DFT results

DFT-r2SCAN gives Pd migration by the interstitial mechanism in α-quartz GeO2 (P3121) (path: the lowest for long-range travel along one line, charge 0) (remark: a rival form or path lies close; not checked against measurements) a migration volume ΔV$_m$ = ∂E$_m$/∂P of 1.3 Å3, a dE_m/dε for in-plane biaxial strain, (001) plane (ε > 0 in tension) of -14 meV/%, a lowest (signed) strain coefficient of the migration energy among orientations, under uniaxial tension along [100] of -40 meV/% and a maximum strain derivative of the migration barrier over orientations, uniaxial stress along [100] (tensile strain positive) of 13 meV/%.
DFT-PBEsol gives Ag migration by the interstitial mechanism in rhombohedral LaAlO3 (R-3c) (path: the lowest for long-range travel, charge +1) (remark: rough, as the host's stress is far from linear; a rival form or path lies close; not checked against measurements) a migration volume ΔV$_m$ = ∂E$_m$/∂P of 4.8 Å3, a dE_m/dε for in-plane biaxial strain, (001) plane (ε > 0 in tension) of -33 meV/%, a lowest (signed) strain coefficient of the migration energy among orientations, under uniaxial tension along [100] of -137 meV/% and a maximum strain derivative of the migration barrier over orientations, uniaxial stress along [100] (tensile strain positive) of 72 meV/%.
DFT-PBEsol predicts that interstitial Cr diffusion in GaAs (path: the lowest for long-range travel, charge +1) (remark: the same calculation in r2SCAN missed its lab check) has a migration volume ΔV$_m$ = ∂E$_m$/∂P of 5.9 Å3, a dE_m/dε for in-plane biaxial strain, (001) plane (ε > 0 in tension) of -28 meV/%, a lowest (signed) strain coefficient of the migration energy among orientations, under uniaxial tension along [110] of -21 meV/% and a maximum strain derivative of the migration barrier over orientations, uniaxial stress along [110] (tensile strain positive) of -7 meV/%.
DFT-PBEsol gives interstitial Pt diffusion in sinoite (Si$_2$N$_2$O) (path: the lowest for long-range travel along one line, charge 0) (remark: a rival form or path lies close; not checked against measurements) a migration volume ΔV$_m$ = ∂E$_m$/∂P of 1.9 Å3, a dE_m/dε for in-plane biaxial strain, (001) plane (ε > 0 in tension) of -32 meV/% and a strain derivative of the migration barrier for uniaxial stress along [100] (tensile strain positive) of 11 meV/%.